At the DFT-r2SCAN level, Pt5Nb (space group Cmmm, no. 65) shows a product λ⟨ω²⟩ of EPC constant and mean square phonon frequency of 66.6 meV² and a logarithmic average phonon frequency ω_log in r2SCAN of 12.5 meV.
At the Eliashberg theory (on r2SCAN's linear response, with PBEsol's spin-orbit correction) level, PbNa5 (space group C2/m, no. 12) shows a product λ⟨ω²⟩ of EPC constant and mean square phonon frequency of 36.4 meV² and an ω_log (r2SCAN, with any SOC correction) of 6.1 meV.